Within hybrid DFT (HSE06), the (100) surface of BiInSe3 (Pnma) (9.8 Å film) is found to have a surface energy γ of 0.22 J/m². Zn₂SiO₄(1 0 0) (I4̄2m) (film thickness 4.7 Å) was studied in MACE-MPA-0 (machine-learned potential), where its surface energy γ equals 0.78 J/m².